First-principles data

r²SCAN run on zinc-blende GaP (space group F-43m), P on Ga's site, net spin 0 μB at charge 0 and 1 μB at charge -1 (remark: such values missed their lab check) finished: Franck–Condon energy EFC in final charge state 0, from the ground-state geometry of initial charge state -1 = 0.28 eV, dimensionless Huang–Rhys coupling constant S for the defect relaxing in charge state 0 from its charge -1 geometry = 11, ħω_eff, charge state q = 0, along the 0/-1 configuration coordinate = 23 meV, Franck–Condon energy EFC in final charge state -1, from the ground-state geometry of initial charge state 0 = 0.25 eV, dimensionless Huang–Rhys coupling constant S for the defect relaxing in charge state -1 from its charge 0 geometry = 11, ħω_eff, charge state q = -1, along the 0/-1 configuration coordinate = 22 meV
DD-PBE0 on HSE06 geometries run on alpha-quartz GeO2 (space group P3121), F on O's site next to Si on Ge's site, charge 0, spin 1/2, about C1 symmetry, nucleus: O with 2 Ge at 1.74 to 1.77 Å, 1.77 Å from the atom with the most spin (remark: this charge is never the stable one) finished: ¹⁷O isotropic hyperfine coupling constant = -85.5 MHz, ¹⁷O anisotropic HFCC A_aniso (A∥ = A_iso + 2A_aniso) = -19.2 MHz, CQ(¹⁷O) = -6.87 MHz, integrated spin magnetization in the atom's Voronoi volume = 0.114 electrons
r2SCAN+rVV10 run on uncovered (0001) surface of beta-phase Si3N4, etch step F2(g) → 2 F (each on 1 Si) (F2 breaking its F-F bond), cell area 1.50 nm² (remark: the surface is metastable, as it has a lower form) finished: zero-point energy difference, product minus isolated reactants = 0.07 eV
r2SCAN on HSE06 geometries run on wurtzite GaN (space group P63mc), Li on Ga's site next to Mn on Ga's site, charge -2, spin 2, about Cs symmetry, nucleus: N with 1 Mn at 1.85 Å, 2 Ga at 1.89 Å and 1 Li at 2.16 Å, 1.85 Å from the atom with the most spin finished: ¹⁴N quadrupole coupling constant e²qQ/h = -1.41 MHz, integrated spin magnetization in the atom's Voronoi volume = -0.069 electrons
r²SCAN run on hexagonal titanium diboride (space group P6/mmm, no. 191), vacancy-mediated Cr diffusion, substituting for Ti, as a complex with a vacant Ti site finished: Q_Bader(Cr), lowest-energy state = 1.11 e, magnetic moment of Cr in the lowest-energy state = 1.45 μ_B, relaxation volume in the lowest-energy state = -4.6 Å^3, shortest Cr–B interatomic distance in the most stable configuration = 2.33 Å, shortest Cr–Ti interatomic distance in the most stable configuration = 3.01 Å
RPBE ΔSCF on r2SCAN+rVV10 geometries run on bare Ir(111) surface, C atom (in C2H5Ga; bonded to 2 H, C and Ga) of reacted GaEt3 (split into C2H5Ga (on Ir) and 2 × C2H5 (on Ir)), adsorbed at an areal density of 0.98/nm² (remark: not checked against measurements; other products may be lower) finished: core-level C 1s binding-energy shift (relative to C bonded to 2 H, C and Ga in gaseous GaEt3, after adding the adsorbate-free surface's work function) = -0.34 eV
HSE06 run on Ga on Si's site near the interface of Si3N4 on the polar faces of Al0.25Ga0.75N, 2.8 Å into the amorphous Si3N4 from interface 2, the N face, (000-1), of Al0.25Ga0.75N against Si3N4, at a site bonded to 4 N (remark: one site in one model; involves a charge at which the stack's own anions bond to each other; not converged with the cell's size; this method missed its lab check; includes rebonding) finished: ΔQ (+1/-1) = 6.6 amu^½ Å
TASK run on interstitial Ag near the a-Al2O3/a-InGa3Zn2O8 interface, in a-InGa3Zn2O8, 1.5 Å from interface 2, nearest neighbours 4 O (q = +3) and 3 O + 1 Zn (q = +1) (remark: one site in one model; shallow levels aren't counted; includes a wider rearrangement of the stack) finished: thermodynamically stable charge state for all Fermi levels in the gap of amorphous InGa3Zn2O8 = 1 e
r2SCAN+rVV10 run on brookite TiO2(001) (Pbca, free-standing slab, 6 cation layers), indexed with a = 9.2 Å, b = 5.4 Å, c = 5.1 Å, 1 × (3 O → 2 N) per face per 50 Å² cell (remark: not checked against measurements) finished: surface energy per unit area (mean of both faces, relative to the crystal and free NH3 and H2O at 0 K) = 2.83 J m⁻², ΔE_rxn for the bare film reacting with NH3 to release H2O, per 3 O exchanged for 2 N (negative = exothermic) = 4.421 eV, abs. face-to-face vacuum-level offset = 0.00 eV, IE shift vs. bare film (from bulk Ev, avg. of both faces) = -0.07 eV
r2SCAN+rVV10//rev-vdW-DF2 run on elementary step RuF5* + Al* ⟶ RuF4* + AlF* on Al-precovered Ru(0001) at 13.8 Al per nm², supercell area of 1.02 nm² (remark: the same calculation in rev-vdW-DF2 missed its lab check on clean surfaces' barriers; the barrier may be too high, as the path starts above the reactants' lowest state; further bonds break past the saddle) finished: difference in gas-referenced transition-state energy between the covered and clean surfaces (covered − clean) = -0.43 eV
DD-r2SCAN run on hexagonal lanthana (space group P-3m1, no. 164), point defect Si_La, M_tot = 0 μ_B at q = +1, M_tot = 1 μ_B at q = 0 (remark: one charge is never the lowest (negative U); depends on the cell's size) finished: ΔQ (+1/0) = 3.19 amu^½ Å, peak atomic displacement for the +1/0 charge-state pair = 0.17 Å
DD-PBE0 on HSE06 geometries run on aluminum nitride, point defect Zr_Al, charge -1, spin 1, about C3v symmetry, nucleus: Al with 4 N at 1.85 to 1.92 Å, 3.35 Å from the atom with the most spin, mean of 3 alike finished: aluminum-27 nuclear quadrupole coupling eQV_zz/h = -4.80 MHz, integrated spin magnetization in the atom's Voronoi volume = 0.013 electrons
r2SCAN+rVV10 run on OH-terminated α-cristobalite SiO2(101), 4.9 single SiOH/nm², reaction O-H* + Cu(hfac)2 → O-Cu(hfac)* + Hhfac (first ligand exchange), 1.63 nm² supercell (remark: not checked against measurements) finished: adsorption energy before reaction (negative if bound) = -1.36 eV, net reaction energy including product desorption, from separated reactants to separated products = 0.41 eV, E(adsorbed products) − E(separated reactants), before desorption = -0.51 eV, desorption energy of the gaseous product = 0.92 eV
ωB97M-V//r2SCAN+rVV10 run on (111) facet of CaF2, reaction Ca(CO)2* + 2 F* → Ca vacancy + CaF2(CO)2(g) at a top Ca atom (originally bonded to 7 F), 1.52 nm² supercell (remark: not checked against measurements; a state may be metastable) finished: desorption energy of the volatile etch product = 3.35 eV
ωB97M-V//ωB97X-D3(BJ) run on gaseous SiF3(iPr-amd), name: (N,N'-diisopropylacetamidinato)trifluorosilane (remark: the ion is at best metastable) finished: C(2p) character of the attached electron's orbital at the anion's equilibrium geometry = 47 %, N(2p) character of the attached electron's orbital at the anion's equilibrium geometry = 27 %, H(1s) character of the attached electron's orbital at the anion's equilibrium geometry = 7 %, C(2s) character of the attached electron's orbital at the anion's equilibrium geometry = 6 %, Si(3p) character of the attached electron's orbital at the anion's equilibrium geometry = 4 %, proportion of the additional electron's orbital in the relaxed negative ion not described by the free atoms' occupied shells = 7 %
HSE06 run on baddeleyite-type hafnia, W_Hf–Va_Hf center, charge -3, spin 1/2, about C1 symmetry, nucleus: Hf with 7 O at 1.92 to 2.32 Å, 3.98 Å from the atom with the most spin (remark: hardly checked against measurements for such a metal; the isotropic part lacks core polarization) finished: isotropic hyperfine coupling constant of ¹⁷⁷Hf = 4.64 MHz, ¹⁷⁷Hf anisotropic hyperfine parameter b (A∥ = a + 2b) = 0.35 MHz
ωB97X-D3(BJ) run on reactant complex (RC) of the protolysis W(OH)F5(g) + H2O(g) → W(OH)2F4(g) + HF(g), 2S+1 = 1 finished: entropy difference ΔS vs. free reactants (298 K, 1 bar) = -138.8 J/(mol K), hydrogen–oxygen interatomic distance for the additional bond joining the reactants = 1.61 Å, bond order (Mayer) of the additional H···O bonding interaction between the reactants = 0.15, net charge of the first reactant fragment from Hirshfeld population analysis = -0.15 e
HSE06 ΔSCF on r2SCAN geometries run on a-Ga-Zn-O (cation ratio Ga:Zn = 2:1), Ga atom (with a share of the trapped electrons; neighbours O at 1.86, 1.88 and 2.03 Å; nearest metal Ga at 2.55 Å; 1.73 Å from the defect) at an O vacancy holding one H (charge -1; as H on metal; the missing O was bonded to 3 Ga; nearest metals Ga at 1.6 Å, Ga at 1.7 Å, Ga at 2.2 Å, Zn at 3.3 Å and Ga at 3.5 Å) (remark: not checked against measurements; a learned potential made the glass; metals trap two of the electrons; without the cell's charged background, about 0.2 eV higher per unit of positive charge) finished: EB(Ga 2p) − ⟨EB(Ga 2p, defect-free film)⟩ = -0.49 eV
r²SCAN run on amorphous In-Ga-Zn-O (In:Ga:Zn = 2:3:1), O atom (bonded to 1 In, 1 Ga and 1 Zn; 2.59 Å from the defect) at an O vacancy (charge 0; the missing O was bonded to 2 In and 2 Ga; nearest metals Ga at 1.6 Å, In at 2.0 Å, In at 2.2 Å, Ga at 2.2 Å and Zn at 3.5 Å) (remark: not checked against measurements; a learned potential made the glass; with the core hole its sign may differ) finished: ΔEB(O 1s, initial state) with respect to the pristine-film O average = 0.00 eV, initial-state O 1s core-level binding energy shift relative to the same atom in the defect-free structure = 0.14 eV
HSE06 on r2SCAN geometries run on amorphous In-Ga-Zn oxide (In:Ga:Zn = 3:2:1), O atom (of a hydroxyl; neighbours Ga at 1.93 Å (which has 4 O), In at 2.15 Å (5 O), In at 2.52 Å (6 O); H at 0.996 Å; 1.0 Å from the defect) at an O vacancy holding two H (charge +2; as one H on metal and a hydroxyl; the missing O was bonded to 3 In and 1 Ga; nearest metals In at 2.1 Å, In at 2.2 Å, Ga at 2.4 Å, In at 2.4 Å and Ga at 3.7 Å) (remark: such values missed their lab check; a learned potential made the glass) finished: ¹⁷O quadrupole coupling constant (C_Q) = -4.44 MHz, electric-field-gradient (EFG) asymmetry η = 0.49
PBEsol on HSE06 geometries run on β-gallium(III) oxide (space group C2/m, no. 12), point defect Ir_Ga, charge +2, spin 1, on the Ga site with 6 O at a mean 2.00 Å, about Cs symmetry, nucleus: Ga with 4 O at 1.81 to 1.94 Å, 3.39 Å from the atom with the most spin finished: ⁶⁹Ga quadrupole coupling constant = 28.8 MHz, integrated spin magnetization in the atom's Voronoi volume = 0.007 electrons
HISS run on sapphire (aluminum oxide), C_O–H_i center, net spin moment: 0 μB for charge +3, 1 μB for charge +2, metastable defect configuration for charge +2 (remark: it has rearranged away from the named sites; one charge is never the lowest (negative U); the carrier changes its orbital on the way; one vibration describes it poorly; such barriers missed their lab check, and real ones can be far lower) finished: Marcus barrier for conduction-band electron capture by the +3 charge state = 0.29 eV, classical h⁺ capture barrier (CCD curve crossing, q_initial = +2) = 0.00 eV, Marcus activation energy for hole capture by the defect in charge state +2 = 0.01 eV
LC-ωPBE-D3(BJ)/SMD//B3LYP-D4 run on the aqueous cleavage of the Si-O bond of Si(OH)2F-OH by OH⁻, 3 further explicit waters, etchant at 1 mol/L, associative path (remark: this method missed its lab check) finished: activation free energy at 25 °C (largest rise from the reactants or any earlier minimum) = 51.1 kJ mol⁻¹, log10 k (Eyring, per bond, k in s⁻¹, 25 °C, 1 M etchant) = 3.8
HSE06 on r2SCAN+rVV10 geometries run on 2H-MoTe2:Re (P63/mmc, 12.5% Mo-site substitution, [Re] = 1.6×10²¹ cm⁻³), layered bulk, q = 0 dopants in a periodic supercell, cell fixed at the host r2SCAN+rVV10 lattice, dopant site mm2, spin-orbit coupling not included (remark: not checked against measurements; another form is close in energy, and other methods may prefer it; one dopant per cell can't show mixed charge states) finished: host-band free-carrier count per dopant = 0.00